First-principles data

With r2SCAN+rVV10, we obtain for the reaction Hf(OtBu)4 → Hf(OtBu)3* + OtBu* (Hf(OtBu)4 = tetrakis(tert-butoxo)hafnium) at a full inhibitor layer of 3-hexyne (bound by hexyne → C6H9* + ½ H2; 3.4 per nm²), less one molecule per cell, on bare W(110) (1.48 nm² cell) a Bader charge of the reacting W atom at the transition state of 0.22 e, a Bader charge of the reacting Hf atom at the transition state of 2.59 e and a Bader charge of the reacting O atom at the transition state of -1.19 e.